Ga$_{2}$Zr$_{3}$(100) surface (P4/mbm), 11.0 Å film | DFT-LDA | DOS near E$_{F}$ (about ±0.2 eV): 1.311 states/eV per atom
PtGe2 (Pnnm) | DFT (PBEsol) | DOS near E$_{F}$ (about ±0.2 eV): 0.341 states/eV per atom
VTaN$_{2}$(11$\bar{2}$0) surface (P$\bar{6}$m2), 7.2 Å film | DFT (PBEsol) | DOS near E$_{F}$ (about ±0.2 eV): 0.677 states/eV per atom
δ-TiN(110) surface, 6.0 Å film | DFT (PBEsol) | DOS near E$_{F}$ (about ±0.2 eV): 0.537 states/eV per atom
HfTiCN(11$\bar{2}$0) surface (R3m), 9.4 Å film | DFT (PBE) | DOS near E$_{F}$ (about ±0.2 eV): 0.391 states/eV per atom
Al$_{2}$CoRh(110) surface (P4/mmm), 6.2 Å film | DFT (PBE) | DOS near E$_{F}$ (about ±0.2 eV): 0.567 states/eV per atom | max. atomic spin moment m$_{s}$: 0.380 μ_B
Fe$_{2}$PCl (P4mm), freestanding sheet, 1 layer | rev-vdW-DF2 | DOS near E$_{F}$ (about ±0.2 eV): 0.743 states/eV per atom | spin polarisation in the vicinity of the Fermi level: -2.55 % | max. atomic spin moment m$_{s}$: 2.182 μ_B
CdSe(110) surface (Fm$\bar{3}$m), 6.0 Å film | r2SCAN meta-GGA | DOS near E$_{F}$ (about ±0.2 eV): 0.268 states/eV per atom
MoRu (P-6m2), (11-20) surface, 5.5 Å film | DFT (PBEsol) | DOS near E$_{F}$ (about ±0.2 eV): 1.157 states/eV per atom
AgCu (P4/nmm) | DFT (PBEsol) | DOS near E$_{F}$ (about ±0.2 eV): 0.280 states/eV per atom | Fermi-surface average of v$_{F}$: 10.93 10⁵ m/s
rhombohedral Bi (R-3m), (0001) surface, 15.5 Å film | PBEsol+SOC (remark: doubtful) | DOS near E$_{F}$ (about ±0.2 eV): 0.209 states/eV per atom
WNbC(11$\bar{2}$0) surface (P3m1), 6.2 Å film | DFT (PBEsol) | DOS near E$_{F}$ (about ±0.2 eV): 0.823 states/eV per atom
GaInP$_{2}$(11$\bar{2}$0) surface (R$\bar{3}$m), 3.7 Å film | DFT (PBEsol) | DOS near E$_{F}$ (about ±0.2 eV): 0.295 states/eV per atom
hexagonal WN (P$\bar{6}$m2) | WC | DOS near E$_{F}$ (about ±0.2 eV): 0.528 states/eV per atom | Fermi-surface average of v$_{F}$: 6.938 10⁵ m/s
WV$_{2}$Ge$_{6}$(001) surface (C222), 19.9 Å film | DFT-LDA | DOS near E$_{F}$ (about ±0.2 eV): 0.730 states/eV per atom
L10 FeNi(110) surface (P4/mmm), 10.5 Å film | r2SCAN meta-GGA | DOS near E$_{F}$ (about ±0.2 eV): 0.755 states/eV per atom | spin polarisation in the vicinity of the Fermi level: -64.70 % | max. atomic spin moment m$_{s}$: 3.147 μ_B
TiIrO4 (Cmmm), (100) surface, 6.4 Å film | vdW-DF-cx | DOS near E$_{F}$ (about ±0.2 eV): 0.485 states/eV per atom
TiS$_{2}$ (P$\bar{3}$m1), freestanding sheet, 3 layers | DFT-LDA (remark: doubtful) | DOS near E$_{F}$ (about ±0.2 eV): 0.176 states/eV per atom
AuCoSi$_{4}$(11$\bar{2}$0) surface (R$\bar{3}$m), 5.9 Å film | DFT (PBE) | DOS near E$_{F}$ (about ±0.2 eV): 0.451 states/eV per atom
AuAgIn (R3m), (11-20) surface, 4.7 Å film | DFT (PBEsol) (remark: doubtful: the k-mesh, or the interpolation on it, may be too coarse) | DOS near E$_{F}$ (about ±0.2 eV): 0.448 states/eV per atom
tetragonal WSi$_{2}$ (I4/mmm) | PW91 | DOS near E$_{F}$ (about ±0.2 eV): 0.090 states/eV per atom
NiSb$_{2}$, thin (100)-oriented layer, about 10 Å thick, with Pb for the outermost Sb | DFT (PBE) | DOS near E$_{F}$ (about ±0.2 eV): 0.639 states/eV per atom
AlNi, thin (110)-oriented layer, about 8 Å thick | DFT (PBEsol) | DOS near E$_{F}$ (about ±0.2 eV): 0.526 states/eV per atom
FeCoAs2 (Pmn21) | DFT (PBE) (remark: doubtful) | DOS near E$_{F}$ (about ±0.2 eV): 0.349 states/eV per atom
WTa, thin (100)-oriented layer, about 10 Å thick, with Nb for the outermost Ta | DFT-LDA | DOS near E$_{F}$ (about ±0.2 eV): 1.293 states/eV per atom
3R-TaS$_{2}$, freestanding sheet, 3 layers | DFT (PBE) | DOS near E$_{F}$ (about ±0.2 eV): 0.730 states/eV per atom
RuTiO$_{4}$(010) surface (Cmmm), 10.0 Å film | DFT-LDA | DOS near E$_{F}$ (about ±0.2 eV): 0.637 states/eV per atom | spin polarisation in the vicinity of the Fermi level: -9.37 % | max. atomic spin moment m$_{s}$: 0.575 μ_B
IrS2 (Pa-3), (001) surface, 5.7 Å film | DFT (PBE) | DOS near E$_{F}$ (about ±0.2 eV): 0.909 states/eV per atom
NiPtSi$_{2}$(010) surface (Pmc2$_{1}$), 11.6 Å film | r2SCAN meta-GGA | DOS near E$_{F}$ (about ±0.2 eV): 0.481 states/eV per atom
TiMoC (P3m1), (11-20) surface, 4.5 Å film | DFT (PBEsol) | DOS near E$_{F}$ (about ±0.2 eV): 0.826 states/eV per atom
orthorhombic WTe$_{2}$, freestanding sheet, 1 layer | optB88-vdW | DOS near E$_{F}$ (about ±0.2 eV): 0.172 states/eV per atom
WAs2 (C2/m), (100) surface, 8.0 Å film | r2SCAN meta-GGA | DOS near E$_{F}$ (about ±0.2 eV): 0.643 states/eV per atom